{"formula": "Co₄PdNi (11-20) surface", "sg": "#156", "case": "film thickness 3.8 Å", "xc": "HSE06", "remark": "doubtful: the run may have ended in a false, metastable or unconverged electronic or spin state", "density of electronic states g(E) within roughly 0.2 eV on either side of the Fermi level [states/eV per atom]": 0.159, "spin polarization near the Fermi level [%]": 9.98, "max. atomic spin moment m_s [μB]": 2.233}
{"formula": "MnCo₅Ga₄", "sg": "#123", "xc": "HSE06", "density of electronic states g(E) within roughly 0.2 eV on either side of the Fermi level [states/eV per atom]": 0.367, "spin polarization near the Fermi level [%]": -20.91, "max. atomic spin moment m_s [μB]": 3.664}
{"formula": "Co₂WSi₂ (100) surface", "sg": "#139", "case": "film thickness 3.5 Å", "xc": "HSE06", "density of electronic states g(E) within roughly 0.2 eV on either side of the Fermi level [states/eV per atom]": 0.234, "spin polarization near the Fermi level [%]": 0.41, "max. atomic spin moment m_s [μB]": 1.905}
{"formula": "PtNi₂ (100) surface", "sg": "#12", "case": "film thickness 11.6 Å", "xc": "r2SCAN", "density of electronic states g(E) within roughly 0.2 eV on either side of the Fermi level [states/eV per atom]": 0.811, "spin polarization near the Fermi level [%]": -70.84, "max. atomic spin moment m_s [μB]": 1.085}
{"formula": "Sc₃RhCo₂", "sg": "#123", "xc": "N12", "remark": "doubtful", "density of electronic states g(E) within roughly 0.2 eV on either side of the Fermi level [states/eV per atom]": 0.549}
{"formula": "ordered Hf₀.₅Ti₀.₅N (001) surface", "sg": "#141", "case": "film thickness 8.7 Å", "xc": "r2SCAN+rVV10", "density of electronic states g(E) within roughly 0.2 eV on either side of the Fermi level [states/eV per atom]": 0.444}
{"formula": "Hf₂CSe (11-20) surface", "sg": "#160", "case": "film thickness 8.4 Å", "xc": "r2SCAN", "density of electronic states g(E) within roughly 0.2 eV on either side of the Fermi level [states/eV per atom]": 0.287}
{"formula": "Ir3Co4", "sg": "R-3m", "case": "(11-20) surface, 5.2 Å film", "xc": "r2SCAN", "density of electronic states g(E) within roughly 0.2 eV on either side of the Fermi level [states/eV per atom]": 0.899, "spin polarization near the Fermi level [%]": -27.83, "max. atomic spin moment m_s [μB]": 2.156}
{"formula": "TiAg₂ (10-11) surface", "sg": "#191", "case": "film thickness 11.1 Å", "xc": "optB86b-vdW", "density of electronic states g(E) within roughly 0.2 eV on either side of the Fermi level [states/eV per atom]": 0.960}
{"formula": "Ag₄Al₃ (110) surface", "sg": "#12", "case": "film thickness 8.3 Å", "xc": "r2SCAN", "remark": "doubtful", "density of electronic states g(E) within roughly 0.2 eV on either side of the Fermi level [states/eV per atom]": 0.271}
{"formula": "Pt₃Al₂ (0001) surface", "sg": "#194", "case": "film thickness 6.5 Å", "xc": "r2SCAN+SOC", "remark": "doubtful", "density of electronic states g(E) within roughly 0.2 eV on either side of the Fermi level [states/eV per atom]": 0.352}
{"formula": "MgSn₂As₂", "case": "(11-20)-oriented slab, film thickness ~8 Å, plane indexed on the ordered lattice", "xc": "BEEF-vdW", "density of electronic states g(E) within roughly 0.2 eV on either side of the Fermi level [states/eV per atom]": 0.158}
{"formula": "Co₂Pd₂Ni₃ (010) surface", "sg": "#44", "case": "film thickness 8.8 Å", "xc": "SOGGA", "density of electronic states g(E) within roughly 0.2 eV on either side of the Fermi level [states/eV per atom]": 1.378, "spin polarization near the Fermi level [%]": -76.24, "max. atomic spin moment m_s [μB]": 2.004}
{"formula": "YbAl₃ (ytterbium trialuminide)", "case": "(311)-oriented slab, ~8 Å thick, outermost Al replaced by In", "xc": "MS-PBEl", "density of electronic states g(E) within roughly 0.2 eV on either side of the Fermi level [states/eV per atom]": 0.434}
{"formula": "Pd₃Ni", "case": "(0001)-oriented slab, ~9 Å thick, outermost Pd replaced by Co", "xc": "PBEsol", "density of electronic states g(E) within roughly 0.2 eV on either side of the Fermi level [states/eV per atom]": 1.346, "spin polarization near the Fermi level [%]": -71.73, "max. atomic spin moment m_s [μB]": 1.946}
{"formula": "Mo₂GaC (11-20) surface", "sg": "#160", "case": "film thickness 7.5 Å", "xc": "HSE06", "density of electronic states g(E) within roughly 0.2 eV on either side of the Fermi level [states/eV per atom]": 0.465}